| compound | case | method | remark | E_mix (reference: Sn₃SSe₅ and Sn₃TeSe₅ sheets of the same type) [meV atom⁻¹] |
|---|---|---|---|---|
| Sn₆TeSSe₁₀ | two-dimensional crystal | LDA | doubtful: it includes the strain energy of another functional's geometry | 0.138 |